Simulation summary

Q: What does r2SCAN give for Hf₅Si₄ (space group P4₁2₁2, #92)?
A: The number of electrons in occupied 5d states per Hf atom is 3.2, the DOS-weighted average of E − EF over occupied Hf 5d states is -2.27 eV, the number of electrons in occupied 3p states per Si atom is 2.9 and the DOS-weighted average of E − EF over occupied Si 3p states is -3.28 eV.

Q: What does r2SCAN give for Hf5Rh4Cu (space group P4/mmm)?
A: The L* (CIELAB colour) is 74, the colour parameter a* is 8, the colour coordinate b* is 20 and the chroma (C*ab) is 22.

Q: What does r2SCAN give for AuCd₂Li₃O₆ (space group C2/m, #12)?
A: The electron band mass is 1.10 m_0.

Task: estimate the r2SCAN result for ScPtIn4 (space group Cmcm).
Answer: average QTAIM charge of Sc 1.54 e, average QTAIM charge of Pt -1.66 e and average QTAIM charge of In 0.03 e

Q: What does r2SCAN give for Sn₂Pd₂Sr (space group C2/m, #12)?
A: The modulus of elasticity in shear is 19.0 GPa, the modulus of elasticity is 52.3 GPa, the Poisson's ratio ν is 0.38, the volumetric mass density is 7.47 g cm⁻³, the incompressibility K is 69.8 GPa and the universal anisotropy index A^U is 1.3.

Q: What does r2SCAN give for ordered Y₂Sn₀.₅Ge₀.₅N (space group P6̄m2, #187)?
A: The mean Bader atomic volume of yttrium is 15.3 Å3, the mean Bader atomic volume of tin is 35.1 Å3, the mean Bader atomic volume of germanium is 30.4 Å3 and the mean Bader atomic volume of nitrogen is 16.7 Å3.

Task: estimate the r2SCAN result for In₆Ir₆Sr (space group Immm, #71).
Answer: Fermi-level DOS including spin-orbit effects 0.68 per eV per atom

Q: What does r2SCAN give for Ga₂Zn₁₀Mg (space group Fmmm, #69)?
A: The optical dielectric constant (real part, 633 nm) is -40 and the imaginary part of the dielectric function at 633 nm is 28.

Q: What does r2SCAN give for YInSn (space group P3m1)?
A: The bulk resistivity times mean free path along the axis where the product is largest is 110 ×10⁻¹⁶ Ω m².

Q: What does r2SCAN give for Zn₂CuSc (space group F4̄3m, #216)?
A: The L* (CIELAB colour) is 74, the colour parameter a* is 12, the colour coordinate b* is 12 and the chroma (C*ab) is 17.

Q: What does r2SCAN give for NiPdAl (space group P4/nmm)?
A: The heat of formation is -0.6 eV/atom.

Q: What does r2SCAN give for Mg5Pd (space group P4/mmm)?
A: The mean Bader atomic volume of magnesium is 17.0 Å3 and the mean Bader atomic volume of palladium is 35.8 Å3.

Task: estimate the r2SCAN+rVV10 result for the Mössbauer signal from 121Sb nuclei in Mg₂Sr₅Sb₅F (space group Cmcm, #63).
Answer: site-averaged isomer shift δIS (rel. to InSb) 1.16 mm/s

Task: estimate the r2SCAN result for ordered TiFeCoIn₀.₅Ga₀.₅ (space group P4̄m2, #115).
Answer: bulk resistivity times mean free path along the axis where the product is largest 47.5 ×10⁻¹⁶ Ω m²

Q: What does r2SCAN give for Ti2Al (space group P63/mmc)?
A: The unscreened intraband plasma energy is 3.20 eV, the minimum principal-axis bare plasma energy ħω_p,min is 2.86 eV, the lowest bulk plasmon energy is 16.55 eV, the total solar absorptance of an opaque surface is 46 %, the luminous transmittance of a 10 nm thick film is 21 % and the spectral width of the indefinite-permittivity range is 0.00 eV.

Task: estimate the r2SCAN result for Al₃RhSc₃Ge₂ (space group P6̄2m, #189).
Answer: elastic tensor component C11 206 GPa, elastic tensor component C12 56.0 GPa, elastic tensor component C13 70.9 GPa, elastic tensor component C33 212 GPa and elastic tensor component C44 102 GPa

Task: estimate the r2SCAN result for Zr3TaN2 (space group Cmcm).
Answer: partial DOS of Zr 4d states at EF per eV and Zr atom 0.45, partial DOS of Ta 5d states at EF per eV and Ta atom 0.51 and partial DOS of N 2p states at EF per eV and N atom 0.087

Q: What does r2SCAN+rVV10 give for PaNaRbS₃ (space group P2₁/m, #11)?
A: The Nv at room temperature is 1.1e+21 cm⁻³, the energy offset ΔE to the next same-spin valence band is 0.00 eV and the separation of the valence-band edges of the two spin channels is 2.02 eV.

Task: estimate the r2SCAN+rVV10 result for In₂Tl₃I₅ (space group C2/m, #12).
Answer: principal EFG component Vzz at the In site 0.183 ×10²¹ V/m², EFG asymmetry parameter η at the In site 0.53, absolute value of eQV_zz/h at the indium nucleus 3.42 MHz and highest nuclear quadrupole resonance frequency of indium 0.556 MHz

Task: estimate the r2SCAN result for Ga₂PdLa (space group Cmmm, #65).
Answer: principal EFG component Vzz at the La site 4.02 ×10²¹ V/m², EFG asymmetry parameter η at the La site 0.16, absolute value of eQV_zz/h at the lanthanum nucleus 20.0 MHz, highest nuclear quadrupole resonance frequency of lanthanum 4.28 MHz, principal EFG component Vzz at the Pd site -5.76 ×10²¹ V/m² and EFG asymmetry parameter η at the Pd site 0.15

Q: What does r2SCAN give for clinocervantite (diantimony tetroxide)?
A: The elastic tensor component C44 is 107 GPa, the elastic tensor component C55 is 78.5 GPa, the elastic tensor component C66 is 62.4 GPa, the elastic tensor component C15 is -28.6 GPa, the elastic tensor component C25 is -4.0 GPa and the elastic tensor component C35 is -54.6 GPa.

Task: estimate the r2SCAN result for Hf₅ScP₆ (space group C2/m, #12).
Answer: incompressibility 143 GPa

Q: What does r2SCAN+U give for MgMnV4O12 (space group C2)?
A: The calculated energy gap is 2.0 eV.

Q: What does r2SCAN+rVV10 give for Ba₃O₂Br (space group P2₁/m, #11)?
A: The average QTAIM charge of Ba is 1.26 e, the average QTAIM charge of O is -1.46 e and the average QTAIM charge of Br is -0.86 e.